Simulation summary

Formula  Case  Method  Remark  Quadrupole coupling C_Q of ⁶⁷Zn [MHz]
amorphous InGaZnO4 of low density (5.24 g/cm³)  Zn atom (bonded to 4 O; 2.65 Å from the defect) at interstitial H (charge -1; as H on metal; nearest metals In at 1.8 Å, Zn at 2.7 Å, Zn at 2.7 Å, Ga at 2.9 Å and Ga at 3.3 Å)  HSE06 on r²SCAN geometries  such values missed their lab check; a learned potential made the glass; usually not the lowest form at this charge  -17.1